DFT results

With r2SCAN+rVV10, we obtain for Cs2OsBrCl5 (I4mm) an Os-site μ_spin magnitude (incl. SOC) of 1.12 μ_B. Calculations on Y2AgHg (Fm-3m) with DFT (r2SCAN) yield a free-carrier plasma frequency of 4.38 eV, a root mean square (RMS) electron velocity on the Fermi surface of 4.87 ×10⁵ m/s and a λ × ρ0 of 13.7 ×10⁻¹⁶ Ω m².